## monoclinic ZrO₂, Li substituting for Zr (Li_Zr), charge -2, spin 1/2, about C1 symmetry, nucleus: Zr with 7 O at 2.03 to 2.25 Å, 2.17 Å from the atom with the most spin
PBEsol on HSE06 geometries results
remark: this charge is never the stable one; the isotropic part lacks core polarization
axial ⁹¹Zr hyperfine coupling b (A∥ = a + 2b): 0.48 MHz